amorphous SiO2 film surface with an areal OH density of 4.1/nm², reaction O-H* + ZrCl4 → O-ZrCl3* + HCl, supercell area 1.45 nm², p_gas = 10 Pa / transition-state theory on optB88-vdW//r2SCAN+rVV10 (remark: r2SCAN+rVV10 missed its lab check on sticking probabilities; one patch of a glass that a learned potential made; the slab has a lower form) / Arrhenius activation energy E_a with the adsorbed state as initial state, T = 250 °C: 0.48 eV / log10[k(250 °C)/s⁻¹] for the adsorbed precursor state reacting: 8.0 / log10(k_rev/s⁻¹) at 250 °C: 9.4 / log10 of the probability of reaction per gas-surface collision at 250 °C: 0.0
amorphous Si3N4 with surface densities of 4.3 NH2 and 4.3 NH per nm², reaction NH2* + phenol → OPh* + NH3, supercell area 1.16 nm², p_gas = 10 Pa / transition-state theory on ωB97M-V//r2SCAN+rVV10 (remark: r2SCAN+rVV10 missed its lab check on sticking probabilities; its edge-sharing tetrahedra may be unusually reactive; one patch of a glass that a learned potential made; the slab has a lower form; with estimated vibrations) / Arrhenius activation energy E_a with the adsorbed state as initial state, T = 250 °C: 1.28 eV / log10[k(250 °C)/s⁻¹] for the adsorbed precursor state reacting: 0.0 / log10(k_rev/s⁻¹) at 250 °C: -1.6 / log10 of the probability of reaction per gas-surface collision at 250 °C: -8.2
amorphous Al2O3 film surface with an areal OH density of 7.2/nm², reaction O-H* + GeCl4 → O-GeCl3* + HCl, supercell area 1.11 nm², p_gas = 10 Pa / transition-state theory on rev-vdW-DF2//r2SCAN+rVV10 (remark: this method missed its lab check on sticking probabilities; includes a surface proton's move; one patch of a glass that a learned potential made; the slab has a lower form) / Arrhenius activation energy E_a with the adsorbed state as initial state, T = 250 °C: 0.13 eV / log10[k(250 °C)/s⁻¹] for the adsorbed precursor state reacting: 11.2
clean ruthenium (0001) surface, reaction RuCpEt(CO)2 → C9H9O2Ru* + H* (by C-H scission; RuCpEt(CO)2 = dicarbonyl(cyclopentadienyl)(ethyl)ruthenium), supercell area 1.01 nm², p_gas = 10 Pa / transition-state theory on optB88-vdW//r2SCAN+rVV10 (remark: r2SCAN+rVV10 missed its lab check on sticking probabilities; a lower path may exist; with estimated vibrations) / Arrhenius activation energy E_a with the adsorbed state as initial state, T = 250 °C: 0.19 eV / log10[k(250 °C)/s⁻¹] for the adsorbed precursor state reacting: 11.1 / log10(k_rev/s⁻¹) at 250 °C: 7.1 / log10 of the probability of reaction per gas-surface collision at 250 °C: 0.0